According to r²SCAN, polar orthorhombic (Pca21) HfO2 with Fe on 12.5% of the cation sites and compensating vacancies on 3.12% of the O sites (stress-free, one quasi-random Hf28Fe4O62 cell, single domain, axis 1 the long one and 3 along the polarization as counted from fluorite) (remark: not checked against measurements) has a piezoelectric constant d33 of -1.8 pm/V, a piezoelectric constant d31 of -4.6 pm/V, a piezoelectric constant d32 of -1.7 pm/V, a piezoelectric constant d15 of -3.3 pm/V, a piezoelectric constant d24 of 5.4 pm/V and a piezoelectric constant d33,f of a clamped film (along c) of -3.34 pm/V.

At the PBEsol level, Pca2₁ HfO2 with 18.8% Fe on cation sites, compensated by vacancies on 4.69% of O sites (stress-free, one quasi-random Hf26Fe6O61 cell, single domain, axis 1 the long one and 3 along the polarization as counted from fluorite) (remark: not checked against measurements; the gap is narrow, which makes responses unsure) shows a piezoelectric constant d33 of -2.8 pm/V, a piezoelectric constant d31 of -4.2 pm/V, a piezoelectric constant d32 of -2.4 pm/V, a piezoelectric constant d15 of -1.5 pm/V, a piezoelectric constant d24 of 9.4 pm/V and a piezoelectric constant d33,f of a clamped film (along c) of -4.49 pm/V.

At the LDA level, (Sr, Sn)-codoped w-AlN with Sr on 8.33% and Sn on 8.33% of cation sites (stress-free, one quasi-random Al40Sr4Sn4N48 cell, single domain) (remark: the same calculation in r2SCAN+rVV10 missed its lab check) shows a piezoelectric constant d33 of 7.0 pm/V, a piezoelectric constant d31 of -3.1 pm/V, a piezoelectric constant d15 of -5.0 pm/V and a piezoelectric constant d33,f of a clamped film (along c) of 4.76 pm/V.

At the PBEsol level, (Zn, Ti)-codoped w-GaN with Zn on 8.33% and Ti on 8.33% of cation sites (stress-free, one quasi-random Ga40Zn4Ti4N48 cell, single domain) (remark: the same calculation in r2SCAN+rVV10 missed its lab check) shows a piezoelectric constant d33 of 3.6 pm/V, a piezoelectric constant d31 of -1.8 pm/V, a piezoelectric constant d15 of -2.9 pm/V and a piezoelectric constant d33,f of a clamped film (along c) of 2.58 pm/V.

According to HSE06, wurtzite AlN with Zn on 33.3% of the cation sites and Ta on 16.7% of the cation sites (stress-free, one quasi-random Al24Zn16Ta8N48 cell, single domain) (remark: the same calculation in r2SCAN+rVV10 missed its lab check; linear only in small strains) has a piezoelectric constant d33 of 16.3 pm/V, a piezoelectric constant d31 of -4.9 pm/V, a piezoelectric constant d15 of -2.1 pm/V and a piezoelectric constant d33,f of a clamped film (along c) of 11.30 pm/V.

According to PBEsol, polar orthorhombic (Pca21) HfO2 with Si on 12.5% of the cation sites, with the dopants filling adjacent cation planes in turn, normal to the polar phase's a axis (stress-free, Hf28Si4O64 cell, single domain, axis 1 the long one and 3 along the polarization as counted from fluorite) (remark: not checked against measurements) has a piezoelectric constant d33 of -1.8 pm/V, a piezoelectric constant d31 of -2.4 pm/V, a piezoelectric constant d32 of -1.7 pm/V, a piezoelectric constant d15 of -2.5 pm/V, a piezoelectric constant d24 of 9.6 pm/V and a piezoelectric constant d33,f of a clamped film (along c) of -3.16 pm/V.

At the LDA level, (Ca, Si)-codoped w-Al0.75Sc0.25N with Ca on 4.17% and Si on 4.17% of cation sites (stress-free, one quasi-random Al32Sc12Si2Ca2N48 cell, single domain) (remark: the same calculation in r2SCAN+rVV10 missed its lab check) shows a piezoelectric constant d33 of 18.7 pm/V, a piezoelectric constant d31 of -7.0 pm/V, a piezoelectric constant d15 of -3.5 pm/V and a piezoelectric constant d33,f of a clamped film (along c) of 10.57 pm/V.

At the LDA level, ZrO2 (polar orthorhombic, Pca2_1) co-doped with La on 3.12% and Y on 3.12% of cation sites, with charge-compensating vacancies on 1.56% of the O sublattice (stress-free, one quasi-random Zr30LaYO63 cell, single domain, axis 1 the long one and 3 along the polarization as counted from fluorite) (remark: not checked against measurements) shows a piezoelectric constant d33 of -4.0 pm/V, a piezoelectric constant d31 of 0.2 pm/V, a piezoelectric constant d32 of -3.8 pm/V, a piezoelectric constant d15 of -1.6 pm/V, a piezoelectric constant d24 of 8.9 pm/V and a piezoelectric constant d33,f of a clamped film (along c) of -5.25 pm/V.

At the PBEsol level, (Li, Ta)-codoped w-AlN with Li on 16.7% and Ta on 16.7% of cation sites (stress-free, one quasi-random Al32Li8Ta8N48 cell, single domain) (remark: the same calculation in r2SCAN+rVV10 missed its lab check; uncertain, as one strain is very soft; functionals disagree widely) shows a piezoelectric constant d33 of 94.0 pm/V.

According to HSE06, wurtzite AlN with Y on 16.7% of the cation sites, with the dopants filling adjacent basal planes in turn (stress-free, Al40Y8N48 cell, single domain) (remark: the same calculation in r2SCAN+rVV10 missed its lab check) has a piezoelectric constant d33 of 6.4 pm/V, a piezoelectric constant d31 of -2.7 pm/V, a piezoelectric constant d15 of -10.9 pm/V and a piezoelectric constant d33,f of a clamped film (along c) of 4.33 pm/V.

At the r2SCAN+rVV10 level, (Li, In)-codoped w-ZnO with Li on 4.17% and In on 4.17% of cation sites (stress-free, one quasi-random Zn44Li2In2O48 cell, single domain) (remark: this method missed its lab check) shows a piezoelectric constant d33 of 14.7 pm/V, a piezoelectric constant d31 of -7.2 pm/V, a piezoelectric constant d15 of -15.1 pm/V and a piezoelectric constant d33,f of a clamped film (along c) of 6.94 pm/V.

At the r²SCAN level, polar orthorhombic (Pca21) Hf0.5Zr0.5O2 with Y on 3.12% of the cation sites, Sc on 3.12% of the cation sites and compensating vacancies on 1.56% of the O sites (stress-free, one quasi-random Hf15Zr15YScO63 cell, single domain, axis 1 the long one and 3 along the polarization as counted from fluorite) (remark: not checked against measurements) shows a piezoelectric constant d33 of -1.5 pm/V, a piezoelectric constant d31 of -3.1 pm/V, a piezoelectric constant d32 of -2.1 pm/V, a piezoelectric constant d15 of -3.0 pm/V, a piezoelectric constant d24 of 7.9 pm/V and a piezoelectric constant d33,f of a clamped film (along c) of -3.08 pm/V.

At the PBEsol level, (Ca, Ge)-codoped w-AlN with Ca on 25% and Ge on 25% of cation sites (stress-free, one quasi-random Al24Ca12Ge12N48 cell, single domain) (remark: the same calculation in r2SCAN+rVV10 missed its lab check) shows a piezoelectric constant d33 of 9.7 pm/V, a piezoelectric constant d31 of -4.3 pm/V, a piezoelectric constant d15 of -4.3 pm/V and a piezoelectric constant d33,f of a clamped film (along c) of 6.07 pm/V.

According to LDA, polar orthorhombic (Pca21) HfO2 with Ca on 3.12% of the cation sites and compensating vacancies on 1.56% of the O sites (stress-free, one quasi-random Hf31CaO63 cell, single domain, axis 1 the long one and 3 along the polarization as counted from fluorite) (remark: not checked against measurements) has a piezoelectric constant d33 of -2.4 pm/V, a piezoelectric constant d31 of -0.9 pm/V, a piezoelectric constant d32 of -2.2 pm/V, a piezoelectric constant d15 of -1.4 pm/V, a piezoelectric constant d24 of 7.2 pm/V and a piezoelectric constant d33,f of a clamped film (along c) of -3.44 pm/V.

At the r2SCAN+rVV10 level, wurtzite AlN with Be on 8.33% of the cation sites and Sn on 8.33% of the cation sites (stress-free, one quasi-random Al40Be4Sn4N48 cell, single domain) (remark: this method missed its lab check) shows a piezoelectric constant d33 of 6.0 pm/V, a piezoelectric constant d31 of -2.4 pm/V, a piezoelectric constant d15 of -2.7 pm/V and a piezoelectric constant d33,f of a clamped film (along c) of 4.52 pm/V.

According to PBEsol, polar orthorhombic (Pca21) ZrO2 with Si on 3.12% of the cation sites (stress-free, one quasi-random Zr31SiO64 cell, single domain, axis 1 the long one and 3 along the polarization as counted from fluorite) (remark: not checked against measurements) has a piezoelectric constant d33 of -2.6 pm/V, a piezoelectric constant d31 of -3.9 pm/V, a piezoelectric constant d32 of -3.2 pm/V, a piezoelectric constant d15 of -5.3 pm/V, a piezoelectric constant d24 of 18.4 pm/V and a piezoelectric constant d33,f of a clamped film (along c) of -4.58 pm/V.

According to r2SCAN+rVV10, V- and N-doped o-HfO2 (Pca2₁), V on 6.25% of cation sites and N on 3.12% of anion sites (stress-free, one quasi-random Hf30V2O62N2 cell, single domain, axis 1 the long one and 3 along the polarization as counted from fluorite) (remark: not checked against measurements) has a piezoelectric constant d33 of -2.1 pm/V, a piezoelectric constant d31 of -7.4 pm/V, a piezoelectric constant d32 of -2.4 pm/V, a piezoelectric constant d15 of -6.5 pm/V, a piezoelectric constant d24 of 6.1 pm/V and a piezoelectric constant d33,f of a clamped film (along c) of -4.51 pm/V.

At the HSE06 level, ZrO2:(Mg,Nb) in the polar Pca2₁ phase, on 3.12% and 6.25% of cation sites respectively (stress-free, one quasi-random Zr29Nb2MgO64 cell, single domain, axis 1 the long one and 3 along the polarization as counted from fluorite) (remark: not checked against measurements) shows a piezoelectric constant d33 of -1.7 pm/V, a piezoelectric constant d31 of -6.3 pm/V, a piezoelectric constant d32 of -2.5 pm/V, a piezoelectric constant d15 of -5.1 pm/V, a piezoelectric constant d24 of 7.9 pm/V and a piezoelectric constant d33,f of a clamped film (along c) of -3.90 pm/V.

At the LDA level, Pca2₁ ZrO2 with 3.12% Co on cation sites, compensated by vacancies on 1.56% of O sites (stress-free, one quasi-random Zr31CoO63 cell, single domain, axis 1 the long one and 3 along the polarization as counted from fluorite) (remark: not checked against measurements; the gap is narrow, which makes responses unsure) shows a piezoelectric constant d33 of -3.4 pm/V, a piezoelectric constant d31 of -0.7 pm/V, a piezoelectric constant d32 of -3.5 pm/V, a piezoelectric constant d15 of -2.3 pm/V, a piezoelectric constant d24 of 9.4 pm/V and a piezoelectric constant d33,f of a clamped film (along c) of -4.83 pm/V.

According to PBEsol, wurtzite AlN with Si on 2.08% of the cation sites and C on 2.08% of the anion sites (stress-free, one quasi-random Al47SiCN47 cell, single domain) (remark: the same calculation in r2SCAN+rVV10 missed its lab check) has a piezoelectric constant d33 of 6.0 pm/V, a piezoelectric constant d31 of -2.5 pm/V, a piezoelectric constant d15 of -3.0 pm/V and a piezoelectric constant d33,f of a clamped film (along c) of 4.48 pm/V.

At the HSE06 level, ZrO2:(Sc,V) in the polar Pca2₁ phase, on 9.38% and 9.38% of cation sites respectively (stress-free, one quasi-random Zr26Sc3V3O64 cell, single domain, axis 1 the long one and 3 along the polarization as counted from fluorite) (remark: not checked against measurements; functionals disagree widely) shows a piezoelectric constant d33 of -0.8 pm/V and a piezoelectric constant d33,f of a clamped film (along c) of -1.78 pm/V.

At the PBEsol level, polar orthorhombic (Pca21) ZrO2 with La on 6.25% of the cation sites, Ce on 3.12% of the cation sites and compensating vacancies on 1.56% of the O sites (stress-free, one quasi-random Zr29La2CeO63 cell, single domain, axis 1 the long one and 3 along the polarization as counted from fluorite) (remark: not checked against measurements) shows a piezoelectric constant d33 of -3.0 pm/V, a piezoelectric constant d31 of -0.9 pm/V, a piezoelectric constant d32 of -3.3 pm/V, a piezoelectric constant d15 of -2.7 pm/V, a piezoelectric constant d24 of 10.6 pm/V and a piezoelectric constant d33,f of a clamped film (along c) of -4.41 pm/V.

According to r2SCAN+rVV10, wurtzite Ga0.75Sc0.25N with Lu on 12.5% of the cation sites (stress-free, one quasi-random Ga30Sc12Lu6N48 cell, single domain) (remark: this method missed its lab check) has a piezoelectric constant d33 of 21.3 pm/V, a piezoelectric constant d31 of -8.0 pm/V, a piezoelectric constant d15 of -3.0 pm/V and a piezoelectric constant d33,f of a clamped film (along c) of 11.24 pm/V.

At the LDA level, ZrO2 (polar orthorhombic, Pca2_1) co-doped with Y on 12.5% and Ti on 6.25% of cation sites, with charge-compensating vacancies on 3.12% of the O sublattice (stress-free, one quasi-random Zr26Y4Ti2O62 cell, single domain, axis 1 the long one and 3 along the polarization as counted from fluorite) (remark: not checked against measurements; the polar phase is strongly distorted) shows a piezoelectric constant d33 of -1.3 pm/V, a piezoelectric constant d31 of 1.6 pm/V, a piezoelectric constant d32 of -1.4 pm/V, a piezoelectric constant d15 of 2.0 pm/V, a piezoelectric constant d24 of 13.2 pm/V and a piezoelectric constant d33,f of a clamped film (along c) of -1.38 pm/V.

According to PBEsol, Pca2₁ HfO2 with 12.5% Pr on cation sites, compensated by vacancies on 3.12% of O sites (stress-free, one quasi-random Hf28Pr4O62 cell, single domain, axis 1 the long one and 3 along the polarization as counted from fluorite) (remark: not checked against measurements; the polar phase is strongly distorted) has a piezoelectric constant d33 of -0.5 pm/V, a piezoelectric constant d31 of 0.2 pm/V, a piezoelectric constant d32 of -1.3 pm/V, a piezoelectric constant d15 of 3.9 pm/V, a piezoelectric constant d24 of 9.7 pm/V and a piezoelectric constant d33,f of a clamped film (along c) of -0.95 pm/V.

According to r2SCAN+rVV10, wurtzite Al0.67Sc0.33N with 16.7% Y on the cation sublattice (stress-free, one quasi-random Al24Sc16Y8N48 cell, single domain) (remark: this method missed its lab check) has a piezoelectric constant d33 of 41.2 pm/V, a piezoelectric constant d31 of -15.3 pm/V, a piezoelectric constant d15 of -2.5 pm/V and a piezoelectric constant d33,f of a clamped film (along c) of 17.50 pm/V.

According to HSE06, (Zn, Hf)-codoped w-GaN with Zn on 4.17% and Hf on 4.17% of cation sites (stress-free, one quasi-random Ga44Zn2Hf2N48 cell, single domain) (remark: the same calculation in r2SCAN+rVV10 missed its lab check) has a piezoelectric constant d33 of 3.2 pm/V, a piezoelectric constant d31 of -1.6 pm/V, a piezoelectric constant d15 of -3.0 pm/V and a piezoelectric constant d33,f of a clamped film (along c) of 2.36 pm/V.

According to r²SCAN, polar orthorhombic (Pca21) Hf0.5Zr0.5O2 with Al on 6.25% of the cation sites, Ga on 6.25% of the cation sites and compensating vacancies on 3.12% of the O sites (stress-free, one quasi-random Hf14Zr14Al2Ga2O62 cell, single domain, axis 1 the long one and 3 along the polarization as counted from fluorite) (remark: not checked against measurements; the polar phase is strongly distorted) has a piezoelectric constant d33 of -2.2 pm/V, a piezoelectric constant d31 of -3.9 pm/V, a piezoelectric constant d32 of -1.9 pm/V, a piezoelectric constant d15 of -4.0 pm/V, a piezoelectric constant d24 of 10.0 pm/V and a piezoelectric constant d33,f of a clamped film (along c) of -3.79 pm/V.

At the HSE06 level, wurtzite-type Al0.67Sc0.33N doped with silicon on 8.33% of the cation sites and carbon on 8.33% of the anion sites (stress-free, one quasi-random Al28Sc16Si4C4N44 cell, single domain) (remark: the same calculation in r2SCAN+rVV10 missed its lab check) shows a piezoelectric constant d33 of 23.7 pm/V, a piezoelectric constant d31 of -8.2 pm/V, a piezoelectric constant d15 of -1.9 pm/V and a piezoelectric constant d33,f of a clamped film (along c) of 13.36 pm/V.

At the r2SCAN+rVV10 level, (Li, Sc)-codoped w-ZnO with Li on 16.7% and Sc on 16.7% of cation sites (stress-free, one quasi-random Zn32Li8Sc8O48 cell, single domain) (remark: this method missed its lab check) shows a piezoelectric constant d33 of 44.1 pm/V, a piezoelectric constant d31 of -17.3 pm/V, a piezoelectric constant d15 of -9.9 pm/V and a piezoelectric constant d33,f of a clamped film (along c) of 17.78 pm/V.

According to r2SCAN+rVV10, Pca2₁ ZrO2 with 18.8% Sc on cation sites, compensated by vacancies on 4.69% of O sites (stress-free, one quasi-random Zr26Sc6O61 cell, single domain, axis 1 the long one and 3 along the polarization as counted from fluorite) (remark: not checked against measurements; a more distorted form of the stress-free polar phase is lower; functionals disagree widely) has a piezoelectric constant d33 of -0.1 pm/V and a piezoelectric constant d33,f of a clamped film (along c) of -0.12 pm/V.

At the PBEsol level, HfO2 (polar orthorhombic, Pca2_1) co-doped with Y on 6.25% and Gd on 6.25% of cation sites, with charge-compensating vacancies on 3.12% of the O sublattice (stress-free, one quasi-random Hf28Y2Gd2O62 cell, single domain, axis 1 the long one and 3 along the polarization as counted from fluorite) (remark: not checked against measurements) shows a piezoelectric constant d33 of -1.3 pm/V, a piezoelectric constant d31 of 1.3 pm/V, a piezoelectric constant d32 of -2.9 pm/V, a piezoelectric constant d15 of 3.0 pm/V, a piezoelectric constant d24 of 9.2 pm/V and a piezoelectric constant d33,f of a clamped film (along c) of -1.90 pm/V.